Compound	Symmetry	System	Method	Remark	Result
low-density a-InGaZnO4 model with ρ = 4.75 g·cm⁻³	-	O atom (bonded to 2 Ga and 1 Zn; 3.04 Å from the defect) at an O vacancy (charge 0; the missing O was bonded to 2 In and 1 Ga; nearest metals In at 1.5 Å, Ga at 1.9 Å, Zn at 3.0 Å, In at 3.1 Å and Ga at 3.4 Å)	DFT (r2SCAN)	such values missed their lab check; a learned potential made the glass; includes a lasting rearrangement of the glass; the sign means little, as η is near 1	quadrupole coupling C_Q of ¹⁷O 5.39 MHz; field-gradient asymmetry η 0.99
fluorine-passivated α-Al2O3(0001) with 15.3 fluorine atoms per nm²	-	ligand transfer F* + BCl3 → Cl* + BFCl2, which hands Cl to a top Al atom (originally bonded to 3 O and 3 F; already with 2 Cl in place of as many F), surface area of 1.37 nm² per cell	transition-state theory on ωB97M-V//r2SCAN+rVV10	r2SCAN+rVV10 missed its lab check on barriers; a lower path may exist; a surface atom is also pulled from its site	log10 of the rate of crossing the barrier in s⁻¹ (from the gas at 1 Torr, per free site, 150 °C) -17.2; log10 of the rate of crossing the barrier in s⁻¹ (from the gas at 1 Torr, per free site, 250 °C) -13.1; log10 of the rate of crossing the barrier in s⁻¹ (from the gas at 1 Torr, per free site, 350 °C) -10.2; log10 of the rate constant of crossing the barrier in s⁻¹ (from the adsorbed state, 150 °C) -10.3; log10 of the rate constant of crossing the barrier in s⁻¹ (from the adsorbed state, 250 °C) -5.5; log10 of the rate constant of crossing the barrier in s⁻¹ (from the adsorbed state, 350 °C) -2.3
NbAl3	I4/mmm	D022 structure, in tension along [110], other stresses relaxed	DFT (r2SCAN)	-	true tensile stress (at 15% tensile strain) 25.5 GPa; true tensile stress (at 17.5% tensile strain) 26.7 GPa; true tensile stress (at 20% tensile strain) 27.1 GPa; true tensile stress (at 22.5% tensile strain) 26.7 GPa; true tensile stress (at 25% tensile strain) 24.2 GPa
CaF2	Fm-3m	cleavage on the (111) plane, fluorite structure, cleaved between atomic layers 1.57 Å apart, both surfaces F-terminated	r2SCAN+rVV10 on r2SCAN geometries	not checked against measurements	relaxed work of separation (both faces together, in the 1×1 cell) 1.22 J/m²; rigid work of separation (both faces together, unrelaxed) 1.224 J/m²; peak traction (in rigid separation, estimated at r2SCAN's peak opening) 9.93 GPa